DFT results

CsBr2F11 [I4/mcm] | DFT (r2SCAN) | density-of-states mass of conduction electrons 5.8 mₑ | conduction-band effective DOS at 300 K 3.5e+20 cm⁻³ | energy offset of the second conduction band from the first 0.03 eV | effective mass of a hole (m*h) 14 mₑ | hole density-of-states effective mass 13 mₑ | valence-band effective DOS at 300 K 1.2e+21 cm⁻³
silver(I) selenite (Ag2SeO3) [P21/c] | DFT (r2SCAN) | density-of-states mass of conduction electrons 0.96 mₑ | conduction-band effective DOS at 300 K 2.4e+19 cm⁻³ | energy offset of the second conduction band from the first 0.58 eV | effective mass of a hole (m*h) 3.9 mₑ | hole density-of-states effective mass 9.0 mₑ | valence-band effective DOS at 300 K 6.7e+20 cm⁻³